Calculations on ordered Mg₀.₅Cd₀.₅Se₀.₇₅Te₀.₂₅ (#8) with MS0 (remark: doubtful: it includes the strain energy of another functional's geometry) yield an energy of formation of -0.79 eV/atom.
With DFT (r2SCAN), we obtain for Ag₂S₃ (#43) an energy of formation of -0.03 eV/atom.
With DFT-PBEsol, we obtain for ordered ScNi₄Al₀.₅In₀.₅ (#71) an energy of formation of -0.38 eV/atom.
With MACE-MPA-0 (machine-learned potential), we obtain for ZrPtCuAl (#216) an energy of formation of -0.74 eV/atom.